Simulation summary

We ran HISS on a 2D sheet of rhombohedral GeAs2Te4 in R-3m, No. 166 (layer count 2) and found that its ionization energy is 5.03 eV.